Simulation summary

1. In2Al3As5 in Cm: r2SCAN harmonic average of the effective mass of holes over crystal directions 0.210 mₑ
2. ordered BaSe₀.₆S₀.₂Te₀.₂ in Cm, monoclinic: r2SCAN harmonic average of the effective mass of holes over crystal directions 0.543 mₑ, mixing energy relative to Ba₅Se₄Te and Ba₅S₄Te in the I4/m structure 2.639 meV per atom
3. ordered In₀.₂₅Al₀.₇₅P₀.₇₅As₀.₂₅ in Pm, monoclinic: PBEsol harmonic average of the effective mass of holes over crystal directions 0.357 mₑ, Voigt–Reuss–Hill shear modulus 39.08 GPa, isotropic Young's modulus in the Voigt–Reuss–Hill (VRH) scheme 100.4 GPa, Poisson's ratio (Voigt–Reuss–Hill average) 0.285, empirically estimated Vickers hardness 5.901 GPa, polycrystalline P-wave velocity 6.179 km s⁻¹
4. ordered In₀.₂Al₀.₈Sb in I-4m2, tetragonal: r2SCAN harmonic average of the effective mass of holes over crystal directions 0.187 mₑ
5. ZrOHBr in R3m: rev-vdW-DF2 harmonic average of the effective mass of holes over crystal directions 1.664 mₑ
6. ordered MgS₀.₆Se₀.₄ in Immm, orthorhombic: MS2 harmonic average of the effective mass of holes over crystal directions 0.604 mₑ
7. magnesium cyanamide in R-3m, rhombohedral: mBJ harmonic average of the effective mass of holes over crystal directions 1.308 mₑ
8. ordered Ba₀.₂₅Sr₀.₅Ca₀.₂₅S in Cmmm, orthorhombic: WC harmonic average of the effective mass of holes over crystal directions 0.521 mₑ, Voigt–Reuss–Hill shear modulus 33.13 GPa, isotropic Young's modulus in the Voigt–Reuss–Hill (VRH) scheme 82.44 GPa, Γ-point frequency of the computational cell's topmost phonon branch 245.4 cm-1, Poisson's ratio (Voigt–Reuss–Hill average) 0.244, polycrystalline P-wave velocity 5.140 km s⁻¹
9. CdCu₂S₂SiTe₂ in Fmm2, orthorhombic: r2SCAN harmonic average of the effective mass of holes over crystal directions 0.503 mₑ
10. AgI₄KLi₂ in Aem2, orthorhombic: HISS harmonic average of the effective mass of holes over crystal directions 2.383 mₑ
11. Hg₂Mg₂SSe₅Zn₂ in Cm, monoclinic: PBEsol harmonic average of the effective mass of holes over crystal directions 0.246 mₑ, mixing energy relative to Hg₂Zn₄SSe₅ and Hg₂Mg₄SSe₅ in the Cm structure 6.178 meV per atom
12. ClSbTe in P3m1, trigonal, 2D sheet, 2 layers thick: MS2 harmonic average of the effective mass of holes over crystal directions 1.057 mₑ
13. kesterite-type copper zinc germanium selenide: r2SCAN harmonic average of the effective mass of holes over crystal directions 0.151 mₑ
14. Be₃Cd₂MgSe₆ in P1, triclinic: mTASK harmonic average of the effective mass of holes over crystal directions 0.532 mₑ
15. boron monoselenide in P-3m1, trigonal, 2D sheet, 1-layer: rVV10 harmonic average of the effective mass of holes over crystal directions 4.010 mₑ
16. AlGaS₄Sr in P4/nbm, tetragonal: rev-vdW-DF2 harmonic average of the effective mass of holes over crystal directions 0.891 mₑ
17. Cu₂MgS₂Se₂Si in Fmm2, orthorhombic: PBEsol harmonic average of the effective mass of holes over crystal directions 0.466 mₑ
18. Br₂IIr in C2, monoclinic: r2SCAN+rVV10 harmonic average of the effective mass of holes over crystal directions 1.725 mₑ, mixing energy relative to IrI₃ and IrBr₃ in the C2/m structure 11.34 meV per atom
19. LiNaO₄W in R3, rhombohedral: r2SCAN (remark: doubtful) harmonic average of the effective mass of holes over crystal directions 7.905 mₑ
20. CdCs₂GeO₄ in I-4, tetragonal: r2SCAN (remark: doubtful) harmonic average of the effective mass of holes over crystal directions 3.464 mₑ
21. S₄Sb₆Te₅ in C2/m, monoclinic: MS-B86bl harmonic average of the effective mass of holes over crystal directions 0.590 mₑ
22. Hf2ZrSn2S10 in Cm: LDA (remark: doubtful: the gap is so narrow that the bands may be inverted) harmonic average of the effective mass of holes over crystal directions 0.709 mₑ
23. BiAsSe3 in R3m: r2SCAN+rVV10 harmonic average of the effective mass of holes over crystal directions 0.715 mₑ
24. Pb5S2SeTe2 in Imm2: LDA (remark: doubtful: the gap is so narrow that the bands may be inverted) harmonic average of the effective mass of holes over crystal directions 0.116 mₑ